Calculated properties

rhombohedral WTiC₂ (R3̄m, No. 166) was studied in DFT-PBE, where its lattice constant a equals 3.069 Å and its cell parameter along the c axis equals 15.12 Å. tetragonal SnCuO₂ (P4mm, No. 99) was studied in PBE+D3(BJ), where its lattice constant a equals 3.845 Å and its cell parameter along the c axis equals 4.137 Å. Within DFT-PBEsol, a Pb substitutional on Fe in rhombohedral Bi₂FeAlO₆ (R3, No. 146) (1 out of 4) (remark: not the ground state) is found to have a lattice constant a of 5.545 Å, a cell parameter along the c axis of 13.69 Å, a ⟨dNN⟩ (dopant site, 6-fold coordination) of 2.158 Å and a lattice volume change on a per-atom basis of 3.585 %. InS (R3m) was studied in PBE+D3(BJ), where its lattice constant a equals 3.877 Å, its cell parameter along the c axis equals 24.04 Å, its crystal density equals 4.676 g/cm^3, its nearest-neighbor distance averaged over all atoms equals 2.531 Å and its mean interlayer spacing ⟨d⟩ equals 8.014 Å. In experiments on InS (orthorhombic, Pnnm), the density is 5.2 g/cm³ (298 K). Se substituting for S in RbLaS2 (R-3m) (1 in 14) was studied in DFT-r2SCAN, where its lattice constant a equals 4.328 Å, its cell parameter along the c axis equals 23.04 Å, its ⟨dNN⟩ (dopant site, 3-fold coordination) equals 3.029 Å and its lattice volume change on a per-atom basis equals 0.808 %. Within DFT-PBE, an In substitutional on Cd (next to 1 Se and 3 Te) in rhombohedral ordered CdS₀.₂Se₀.₄Te₀.₄ (R3m, No. 160) (6.67% In doping) is found to have a lattice constant a of 4.479 Å, a cell parameter along the c axis of 55.04 Å, a ⟨dNN⟩ (dopant site, 4-fold coordination) of 2.795 Å and a lattice volume change on a per-atom basis of 1.116 %. A F substitutional on O (4-fold site) in orthorhombic ordered Sn₀.₅Si₀.₅O₂ (Cmmm, No. 65) (1 out of 16) was studied in DFT-PBEsol, where its lattice constant a equals 6.154 Å, its unit-cell parameter b equals 6.639 Å, its cell parameter along the c axis equals 3.108 Å, its ⟨dNN⟩ (dopant site, 4-fold coordination) equals 2.201 Å and its lattice volume change on a per-atom basis equals 6.232 %. Within PBE+D3(BJ), a Bi substitutional on Sn (site 3 of 3) in trigonal TiSn₃S₇Se (P3m1, No. 156) (1 out of 9) is found to have a lattice constant a of 3.635 Å, a cell parameter along the c axis of 23.28 Å, a ⟨dNN⟩ (dopant site, 6-fold coordination) of 2.711 Å and a lattice volume change on a per-atom basis of 0.762 %.